Simulation summary

Formula & Case & Functional & Remark & ΔΔE_TS (covered − clean, each vs. gas phase) [eV] \\
\hline
the reaction CH3CH2OH* → CH2CH2OH* + H* on Ru(0001) precovered with 1.3 PhEt per nm² & 1.59 nm² cell, PhEt: ethylbenzene & rev-vdW-DF2 & this method missed its lab check on clean surfaces' barriers; the clean surface's cell may differ in width & 0.37 \\